[HSE06] FeNiHf2O6 in R3: magnetic moment per atom = 0.60 μB/atom
[r²SCAN] CrAu3 in Pm-3m, +2% biaxial strain in the (001) plane: magnetic moment per atom = 1.15 μB/atom
[LDA] CoAgCu2 in P2/m: magnetic moment per atom = 0.33 μB/atom
[BEEF-vdW] Co2Ni2SnSi in Pmc2_1: magnetic moment per atom = 0.16 μB/atom